Computed values

Calculations on a surface Ni atom (bonded to 6 Al and 4 Ni, and to Cl of the adsorbate; 0.2 Å below the adsorbate-free surface's top heavy atom; one of 2 alike) beside reacted Si2Cl6 (split into Cl5Si2 (on Ni) and Cl (on Al and Ni)) on clean (110)-oriented NiAl surface (surface concentration Γ = 1.08 nm⁻²) with r²SCAN ΔSCF on r²SCAN+rVV10 geometries (remark: its lab check passed, but had no case like this; other products may be lower) yield a core-level Ni 2p3/2 binding energy (from the Fermi level, calibrated to one measured line) of 852.48 eV, a core-level Ni 2p3/2 binding-energy shift (relative to the substrate's own line) of -0.40 eV, an initial-state part of the Ni 2p3/2 shift (relative to the substrate's own line) of -0.35 eV and a final-state (screening) part of the Ni 2p3/2 shift (relative to the substrate's own line) of -0.05 eV. Calculations on a surface Ni atom (bonded to 4 Si, and to Mo of the adsorbate; 0.1 Å above the adsorbate-free surface's top heavy atom) beside reacted Mo(CO)6 (split into C5MoO5 (on Ni and Si) and CO (on Ni)) on bare Pnma-NiSi(010) (shortest cell edge along b) (surface concentration Γ = 0.89 nm⁻²) with RPBE ΔSCF on r²SCAN+rVV10 geometries (remark: its lab check passed, but had no case like this; the thin slab distorts; the surface is metastable, as it has a lower form; its calibration, in a metal, may not carry over; other products may be lower) yield a core-level Ni 2p3/2 binding energy (from the Fermi level, calibrated to one measured line) of 852.90 eV.